Computed values

* iridium: PET-OMAD-S (machine-learned potential) polycrystalline longitudinal sound velocity 5.675 km s⁻¹, transverse acoustic velocity vT in polycrystalline form 3.382 km s⁻¹, Debye characteristic temperature from elastic data 462.1 K; vs experimental value: longitudinal speed of sound 5.444 km/s (298 K, quasi-isotropic), transverse speed of sound 3050 m/s, or 3.05 km/s (fcc), Debye temperature 425 K (fcc, 0 K)
* cubic MgCuP (F4̄3m, #216): MACE-MPA-0+D3(BJ) (machine-learned potential) polycrystalline longitudinal sound velocity 6.012 km s⁻¹, transverse acoustic velocity vT in polycrystalline form 3.210 km s⁻¹, Debye characteristic temperature from elastic data 429.1 K
* tetragonal TaAgCo₂ (P4/mmm, #123): PBEsol polycrystalline longitudinal sound velocity 4.904 km s⁻¹, transverse acoustic velocity vT in polycrystalline form 2.487 km s⁻¹, Debye characteristic temperature from elastic data 348.5 K
* inverse Heusler Mn₂FeAl (F4̄3m, #216): MACE-MPA-0 (machine-learned potential) polycrystalline longitudinal sound velocity 5.643 km s⁻¹, transverse acoustic velocity vT in polycrystalline form 3.111 km s⁻¹, Debye characteristic temperature from elastic data 451.9 K
* Ta2NbCo6Cu3 (Immm): r2SCAN polycrystalline longitudinal sound velocity 5.428 km s⁻¹, transverse acoustic velocity vT in polycrystalline form 2.547 km s⁻¹, Debye characteristic temperature from elastic data 371.2 K
* cubic Ti₄C₃N (Pm3̄m, #221): SevenNet-l3i5 (machine-learned potential) polycrystalline longitudinal sound velocity 9.738 km s⁻¹, transverse acoustic velocity vT in polycrystalline form 5.799 km s⁻¹, Debye characteristic temperature from elastic data 884.0 K
* monoclinic Mg₂Ge₂PBiAs₂ (C2, #5): PBEsol polycrystalline longitudinal sound velocity 4.105 km s⁻¹, transverse acoustic velocity vT in polycrystalline form 2.121 km s⁻¹, Debye characteristic temperature from elastic data 239.2 K
* Ta3Pd (Pm-3n): PET-OMAD-S (machine-learned potential) polycrystalline longitudinal sound velocity 4.556 km s⁻¹, transverse acoustic velocity vT in polycrystalline form 2.451 km s⁻¹, Debye characteristic temperature from elastic data 317.3 K
* monoclinic WNiPt₃ (Cm, #8): PBEsol polycrystalline longitudinal sound velocity 4.836 km s⁻¹, transverse acoustic velocity vT in polycrystalline form 2.472 km s⁻¹, Debye characteristic temperature from elastic data 340.8 K
* orthorhombic BaSrSb₂O₄Cl₂ (Amm2, #38): PBEsol polycrystalline longitudinal sound velocity 4.051 km s⁻¹, transverse acoustic velocity vT in polycrystalline form 2.234 km s⁻¹, Debye characteristic temperature from elastic data 275.8 K
* monoclinic YTl₂BiSeS₃ (Pm, #6): PBEsol polycrystalline longitudinal sound velocity 3.420 km s⁻¹, transverse acoustic velocity vT in polycrystalline form 1.911 km s⁻¹, Debye characteristic temperature from elastic data 212.8 K
* tetragonal TiAg₂Au (I4/mmm, #139): r2SCAN (remark: doubtful: it relaxed to a cell whose proportions differ from the given one's by over 8%) polycrystalline longitudinal sound velocity 3.836 km s⁻¹, transverse acoustic velocity vT in polycrystalline form 1.823 km s⁻¹, Debye characteristic temperature from elastic data 236.8 K
* Ti4Rh3Au5 (C2/m): PBEsol polycrystalline longitudinal sound velocity 4.554 km s⁻¹, transverse acoustic velocity vT in polycrystalline form 2.211 km s⁻¹, Debye characteristic temperature from elastic data 296.8 K
* triclinic ordered GaSe₁.₇₅S₀.₂₅ (P1, #1): PBEsol polycrystalline longitudinal sound velocity 3.094 km s⁻¹, transverse acoustic velocity vT in polycrystalline form 1.874 km s⁻¹, Debye characteristic temperature from elastic data 214.0 K
* cubic Sc₃MgO (Pm3̄m, #221): SevenNet-l3i5 (machine-learned potential) polycrystalline longitudinal sound velocity 6.836 km s⁻¹, transverse acoustic velocity vT in polycrystalline form 3.400 km s⁻¹, Debye characteristic temperature from elastic data 433.1 K
* cubic Be₄Te₃O (P4̄3m, #215): PBEsol polycrystalline longitudinal sound velocity 5.173 km s⁻¹, transverse acoustic velocity vT in polycrystalline form 2.986 km s⁻¹, Debye characteristic temperature from elastic data 381.9 K